Calculations on triclinic C₃₀H₁₂S₄ [#2] with HSE06+D3(BJ) yield a calculated bandgap energy of 1.40 eV.